{"formula": "BeHgS2", "sg": "Cm, #8", "xc": "r2SCAN", "d_min(Hg–first shell) [angstrom]": 2.506, "distance from mercury to the furthest atom in its first coordination sphere [angstrom]": 2.574}
{"formula": "CuHg2InTe4", "sg": "Cm, #8", "xc": "r2SCAN", "d_min(Hg–first shell) [angstrom]": 2.770, "distance from mercury to the furthest atom in its first coordination sphere [angstrom]": 2.894}
{"formula": "ordered Mg0.5Hg0.5O", "sg": "R-3m, #166", "case": "at 16 GPa", "xc": "HSE06", "remark": "doubtful: two programs disagree under PBEsol", "d_min(Hg–first shell) [angstrom]": 1.950, "distance from mercury to the furthest atom in its first coordination sphere [angstrom]": 1.950}